r²SCAN gives CaReO3 in P21/m a V/N of 11.2 Å^3/atom.